Calculated properties

crystal	symmetry	method	cell volume per atom [Å³/atom]
Cu3V2CoO6	C2	PBE+U	11.7